Calculated properties

Within DFT-PBEsol, the (110) surface of LiTiFePt [F-43m] (8.3 Å film) is found to have an average nearest-neighbor distance ⟨d_NN⟩ of 2.492 Å, a film thickness measured between the outermost atomic centers of 8.314 Å and a shortest interatomic distance d_min of 2.304 Å.